Formula & System & Theory & Spin population summed over all C atoms [electrons] & Spin population summed over all Ge atoms [electrons] \\
\hline
diamond (C) & (Ge$_{C}$ + V$_{C}$) complex, charge -1, spin 1/2, about C2h symmetry & HSE06 hybrid DFT & 1.01 & -0.01 \\